| Compound | Case | Functional | Remark | Result |
|---|---|---|---|---|
| substitutional N on an O site near the amorphous Al2O3/amorphous InGaZnO4 interface | z = 2.7 Å into a-InGaZnO4 (z = 0 at interface 2), bonding neighbors: 1 Ga, 2 In, 1 Zn | TASK | one site in one model; a metastable level in HSE06; includes a wider rearrangement of the stack; the same calculation in HSE06 missed its lab check | (+2/+1) charge transition level above the a-InGaZnO4 VBM 1.33 eV; (+1/0) charge transition level above the a-InGaZnO4 VBM 1.13 eV |
| V_O–S complex near the a-SiO2/a-InGaZnO4 interface | 3.3 Å deep in a-InGaZnO4, measured from interface 1 | r2SCAN | one site in one model; one charge is only metastable; the glass itself may hold the carrier; the passivant doesn't stay bonded at the defect; includes a wider rearrangement of the stack; an unsure charge correction; the same calculation in HSE06 missed its lab check | (+6/0) charge transition level above the a-InGaZnO4 VBM 1.54 eV |
| interstitial-type O defect near the boundary of non-crystalline HfO2 on non-crystalline InGaZnO4 | 1.1 Å deep in amorphous InGaZnO4 measured from interface 1, +2 state with 1 Hf, 1 O and 1 Zn neighbours, -2 state with 2 In and 1 Zn neighbours | r2SCAN | one site in one model; a metastable level in HSE06; the glass itself may hold the carrier; includes a wider rearrangement of the stack; the defect moves or rebonds away from this site; not converged with the cell's size; the same calculation in HSE06 missed its lab check | (+2/+1) charge transition level above the a-InGaZnO4 VBM 0.49 eV; (+2/0) charge transition level above the a-InGaZnO4 VBM 0.40 eV; (0/-1) charge transition level above the a-InGaZnO4 VBM 0.44 eV |